First-principles data

orthorhombic RuPt₃ (Pmmm, No. 47) / r²SCAN+rVV10 / density of states within about 0.2 eV of the Fermi level 1.242 states/eV per atom / mean Fermi velocity 3.566 10⁵ m/s
Ta3Pd2Zn (P4mm), on the lattice of Zr3Pd2Zn / DFT-PBEsol / density of states within about 0.2 eV of the Fermi level 0.769 states/eV per atom / Drude plasma energy (mean over directions) 3.539 eV / Drude plasma energy (in the basal plane) 4.082 eV / Drude plasma energy (along c) 2.058 eV / resistivity times mean free path, ρλ (mean over directions) 15.43 10⁻¹⁶ Ω m² / resistivity times mean free path, ρλ (in the basal plane) 11.54 10⁻¹⁶ Ω m²